Computed values

According to PBEsol, RbCdCO3H (P-6m2) (on the lattice of KCdCO3H) (remark: doubtful) has a mh* (harmonic average over directions) of 3.718 m_e. At the TASK level, hexachlorobenzene (C6Cl6) (remark: doubtful) shows a mh* (harmonic average over directions) of 3.931 m_e. At the r²SCAN+D3(BJ) level, O1-NiO2 (P-3m1) (+0.8% uniaxial strain along [1-100]) (remark: doubtful) shows a mh* (harmonic average over directions) of 3.300 m_e. According to SCAN+rVV10, CuAl3P2Te2 (P-4m2) (remark: doubtful) has a mh* (harmonic average over directions) of 0.393 m_e. According to PBEsol+D3(BJ), NaClF (I4/mmm) has a mh* (harmonic average over directions) of 1.767 m_e. At the optPBE-vdW level, In2Al4As3P3 (P3m1) ((0001)-plane biaxial strain: +1.5%, cell clamped out of plane) shows a mh* (harmonic average over directions) of 0.243 m_e. At the TASK level, CrFCl2 (Immm) shows a mh* (harmonic average over directions) of 2.095 m_e and a maximum local spin moment of 2.924 μB. At the SOGGA level, SrZnF4 (Cmcm) (remark: doubtful) shows a mh* (harmonic average over directions) of 2.495 m_e. At the r²SCAN+D3(BJ) level, C40H24S2 (P-1) (at 2 GPa) shows a mh* (harmonic average over directions) of 0.717 m_e. According to TM, wolframite-type ScTaO4 has a mh* (harmonic average over directions) of 3.141 m_e. At the HSE06 level, KNbO3 (Amm2) (at 7.5 GPa) (remark: doubtful) shows a mh* (harmonic average over directions) of 1.389 m_e. At the mBEEF level, wurtzite-derived Mg2PN3 ((100)-plane biaxial strain: +2.4%, cell clamped out of plane) shows a mh* (harmonic average over directions) of 1.226 m_e.